Calculated properties

[the Bethe-Salpeter equation (on r2SCAN's bands, from G0W0's gap)] Ca3Zr2O7 [Cmcm]: calculated optical gap (first bright exciton, based on the G₀W₀ band gap) = 5.55 eV